Calculated properties

| Crystal | Space group | Case | Method | γ_surf [J/m^2] |
|---|---|---|---|---|
| ReP2 | C2/m | (001) surface | DFT-r2SCAN | 1.25 |
| (0001)-oriented Ca3Co2Al4Si7 surface | P-3m1, no. 164 | ISPIN = 1 | DFT-r2SCAN | 1.03 |